Calculated properties

With r2SCAN meta-GGA, we obtain for monoclinic Al2BCu4InS8 (space group C2, #5) (-0.5% biaxial strain in the (001) plane) a theoretical smallest direct gap of 1.801 eV.